DFT results

In experiments on HfO2 (phase not stated), the electron affinity is 2.5 eV.
Q: What does HSE06@PBE give for the o-HfO2 (100) surface [Pca21] (7.8 Å thick layer)?
A: The electron affinity χ is 2.52 eV.

Task: estimate the GGA-PBE result for the Hg2Mg2S3Se (11-20) surface [R3m] (8.4 Å thick layer).
Answer: electron affinity χ 4.44 eV

Q: What does rev-vdW-DF2 give for a (11-20) film of GeTe (about 13 Å thick)?
A: The electron affinity χ is 4.31 eV.

Task: estimate the PBE+D3(BJ) result for a sheet of Bi2MnTe4 [R-3m] (2-layer stack) (remark: not the ground state).
Answer: electron affinity χ 4.08 eV

Task: estimate the HSE06@PBE result for a sheet of Bi2Sb2STeSe4 [Pm] (2 layers) (remark: doubtful).
Answer: electron affinity χ 5.15 eV

Measurements on SiO2 (phase not stated) find an electron affinity of 0.9 eV.
Q: What does PBE+D3(BJ) give for the (001) surface of alpha-cristobalite SiO2 [P43212] (8.8 Å film)?
A: The electron affinity χ is 4.50 eV.

Q: What does optB88-vdW give for a sheet of ordered W0.5Mo0.5Se2?
A: The electron affinity χ is 5.27 eV.

Experiment gives AlN (P63mc) an electron affinity of 1.9 eV.
Q: What does LDA give for the wurtzite AlN (10-10) surface [P63mc] (5.4 Å thick layer)?
A: The electron affinity χ is 3.27 eV.